DFT results

With rev-vdW-DF2, we obtain for the reaction Al(C2H5)3* + IrCl(CO)3* → Al(C2H5)3Cl* + Ir(CO)3* on Al/Ir-terminated IrAl(110) (remark: this method missed its lab check; a bond is so stretched that an adsorbate may be little more than its pieces; the barrier may be far too high, as the path may not begin at the reactant's lowest pose; no saddle was found on the path) an Ea along the proposed path (from separately adsorbed reactants) of 0.49 eV.

With RPBE//rev-vdW-DF2, we obtain for the MoI2* + H* → MoI* + HI* step on the (110) surface of Mo (remark: a bond is so stretched that an adsorbate may be little more than its pieces; no saddle, and the path may rise further; the top lies below the separated reactants or products) an Ea along the proposed path (from separately adsorbed reactants) of 1.75 eV.

With optB88-vdW//rev-vdW-DF2, we obtain for the Langmuir-Hinshelwood step hfac* + CH3OH* → Hhfac* + CH3O* on Rh(111) (Hhfac: hexafluoroacetylacetone (enol), hfac: hexafluoroacetylacetonate) (remark: the same calculation in rev-vdW-DF2 missed its lab check; a lower minimum lies just before the saddle; no saddle was found on the path) an Ea along the proposed path (from separately adsorbed reactants) of 0.13 eV.

With rev-vdW-DF2, we obtain for RuOF4_ads + Si(CH3)3_ads → RuOF3_ads + SiF(CH3)3_ads over Ru(0001) (remark: this method missed its lab check; no saddle, as the path falls straight to the products; further bonds break past the saddle) an Ea along the proposed path (from separately adsorbed reactants) of 0.23 eV.

With r2SCAN+rVV10//rev-vdW-DF2, we obtain for *Al(CH3)2 + *RuCl2(CO)3 → *Al(CH3)2Cl + *RuCl(CO)3 on Al-terminated RuAl(100) (remark: the same calculation in rev-vdW-DF2 missed its lab check; close to its periodic image, so may depend on the cell's size; no saddle, as the path falls straight to the products; the top lies below the separated reactants or products) an Ea along the proposed path (from separately adsorbed reactants) of -0.05 eV.

With r2SCAN+rVV10//rev-vdW-DF2, we obtain for the reaction TiHCpCl2* + H* → TiCpCl2* + H2* on Al-terminated Al3Ti(110) (remark: the same calculation in rev-vdW-DF2 missed its lab check; may include the slab's own magnetism; no saddle, and the path may rise further) an Ea along the proposed path (from separately adsorbed reactants) of 0.78 eV.

With optB88-vdW//rev-vdW-DF2, we obtain for the reaction Me-amd* + HI* → HMe-amd* + I* on Cu(111) (HMe-amd: N,N'-dimethylacetamidine, Me-amd: N,N'-dimethylacetamidinate) (remark: the same calculation in rev-vdW-DF2 missed its lab check; probably too high; no saddle, as the path falls straight to the products; the top lies below the separated reactants or products) an Ea along the proposed path (from separately adsorbed reactants) of -0.13 eV.